DFT results

| formula | system | method | remark | result |
|---|---|---|---|---|
| hydroxylated α-Al2O3(0001) with 15.3 bridging OH per nm² | reaction O-H* + O-AlH2(NEtMe2)* → (O)2AlH(NEtMe2)* + H2 (later ligand exchange; following O-H* + AlH3(NEtMe2) → O-AlH2(NEtMe2)* + H2; the grafted Al is bonded to one O and one OH of the surface), slab area 1.37 nm² per cell | r2SCAN+rVV10 | - | zero-point correction to the activation barrier -0.13 eV |
| non-crystalline SiO2 bearing 4.1 surface OH groups per nm² | reaction (O)2BCl* + H2O → (O)2B(OH)* + HCl (co-reactant's ligand exchange; following O-H* + BCl3 → O-BCl2* + HCl and then O-H* + O-BCl2* → (O)2BCl* + HCl; the grafted B is bonded to two O of the surface), slab area 1.45 nm² per cell | r2SCAN+rVV10 | one patch of a glass that a learned potential made | highest occupied level of the slab (after the step, with any gaseous product gone, relative to vacuum) -8.00 eV; lowest unoccupied level of the slab (after the step, with any gaseous product gone, relative to vacuum) -1.61 eV; change in the cell's outward dipole (after the step, with any gaseous product gone, from the surface before the step) 0.43 e Å |
| adsorbed CH3CH2OH → adsorbed CH3CH2O + adsorbed H on Rh(111) bearing 2.5 Me-amd ligands per nm² | 1.57 nm² cell, Me-amd: N,N'-dimethylacetamidinate | r2SCAN+rVV10//rev-vdW-DF2 | the same calculation in rev-vdW-DF2 missed its lab check on clean surfaces' barriers; any barrier to entering the layer is left out; the slab's lower magnetic state isn't used | energy of the transition state relative to the gas-phase reactant -0.25 eV |
| sinoite (Si2N2O) | Mn replacing Si, charge -2, spin 5/2, about C1 symmetry, nucleus: Si with 3 N at 1.64 to 1.75 Å and 1 O at 1.65 Å, 3.01 Å from the atom with the most spin, mean of 2 alike | HSE06 | the isotropic part lacks core polarization | isotropic ²⁹Si hyperfine coupling a -2.87 MHz; axial ²⁹Si hyperfine coupling b (A∥ = a + 2b) -0.50 MHz |
| hydroxylated anatase TiO2(001), with 4.7 terminal OH per nm² | reaction O-Ti(OMe)3* + H2O → O-Ti(OH)(OMe)2* + MeOH (co-reactant's ligand exchange; following O-H* + Ti(OMe)4 → O-Ti(OMe)3* + MeOH; the grafted Ti is bonded to one O and one OH of the surface), 1.28 nm² cell | RPBE//r2SCAN+rVV10 | not checked against measurements | adsorption energy before reaction (negative if bound) -0.09 eV; reaction energy (from the separated reactants to the separated products) -0.20 eV; reaction energy (from the separated reactants to the separated products, at the best site found) 0.04 eV; reaction energy (from the separated reactants to the adsorbed products, before desorption) 0.08 eV; desorption energy of the gaseous product -0.29 eV |
| the aqueous equilibrium [MoO3(OH)]⁻ + C4H6O5 ⇌ [MoO2(C4H4O5)(OH)(H2O)]⁻ | ligand, in any protonation state: L-malate | PBE0-D3(BJ)/SMD//B3LYP-D4 with 12 explicit outer waters | not checked against measurements, and ωB97M-V/SMD's mean absolute error on binding constants is 2.5 log units | log10 of the equilibrium constant at 25 °C 0.7 |
| pristine Ru(0001) | band of the symmetric Ru-C stretch of CH3 bonded to three Ru (one mode per cell) at the reacting site after the step AlMe2(OiPr) → AlMe(OiPr)* + Me*, supercell cross-section 1.0 nm² | rev-vdW-DF2 | the product may have lower forms | mean length of the stretching bonds 2.286 Å |
| dissociation of adsorbed MoO2Cl2 into adsorbed MoO2Cl and Cl on Cl-precovered Mo(321) (7.2 Cl atoms per nm²) | cell cross-section 1.11 nm^2 | r2SCAN+rVV10//rev-vdW-DF2 | the same calculation in rev-vdW-DF2 missed its lab check on clean surfaces' barriers; the layer rearranges into a higher form than its reference, and a lower one may exist; the saddle is mainly another motion than the bond's breaking | activation barrier from the adsorbed reactant 0.49 eV; energy of the transition state relative to the gas-phase reactant -3.43 eV |